First-principles data

crystal & symmetry & method & result \\
\hline
Sr4GeSe5 & I4 & PET-OMAD-S (machine-learned potential) & Hill shear modulus 25.00 GPa; polycrystalline Young's modulus (Hill) 62.75 GPa; elastic stiffness constant C11 95.45 GPa; elastic stiffness constant C12 22.26 GPa; elastic stiffness constant C13 13.19 GPa; elastic stiffness constant C33 96.03 GPa \\
tetragonal RhCoPd₂As₂ & #115 & PET-OMat-S (machine-learned potential) & Hill shear modulus 26.70 GPa; polycrystalline Young's modulus (Hill) 75.78 GPa; elastic stiffness constant C11 194.4 GPa; elastic stiffness constant C12 125.7 GPa; elastic stiffness constant C13 126.9 GPa; elastic stiffness constant C33 279.8 GPa \\
AcLaTl2SeS3 & Pm & MACE-MPA-0 (machine-learned potential) & Hill shear modulus 17.28 GPa; polycrystalline Young's modulus (Hill) 43.70 GPa; ω_max(Γ) of the simulation cell 229.4 cm-1; mixing enthalpy with respect to P2/m AcLaTl₂Se₄ and P2/m AcLaTl₂S₄ -2.548 meV/atom; Hill-averaged Poisson ratio 0.265; speed of sound (longitudinal, polycrystalline) 2.947 km/s \\
hexagonal LaNi₂Al₃ & #191 & PET-OMAD-S (machine-learned potential) & Hill shear modulus 55.36 GPa; polycrystalline Young's modulus (Hill) 140.0 GPa; elastic stiffness constant C11 158.4 GPa; elastic stiffness constant C12 50.34 GPa; elastic stiffness constant C13 74.68 GPa; elastic stiffness constant C33 183.4 GPa \\